Simulation summary

r²SCAN predicts that BaCu2P2S6 (space group P-1) has a computed energy gap of 2.05 eV.
HSE predicts that C<sub>8</sub>H<sub>13</sub>N<sub>3</sub>O<sub>5</sub> (space group P2<sub>1</sub>) has a computed energy gap of 6.14 eV.